Calculated properties

| crystal | space group | theory | calculated band-gap energy [eV] |
|---|---|---|---|
| C11H11BrO2S | Cc, No. 9 | HSE06 | 4.46 |
| AsSeBr | P21/m | HSE06 | 1.58 |
| C11H9F2N3O | P-1, No. 2 | r2SCAN+rVV10 | 3.52 |
| NpCdCsI6 | C2, No. 5 | r2SCAN+U | 2.31 |